Simulation summary

Compound & Space group & Theory & N(E) within ~0.2 eV of EF [states/eV per atom] \\
\hline
Pd2Pb & P63/mmc & rSCAN & 0.466 \\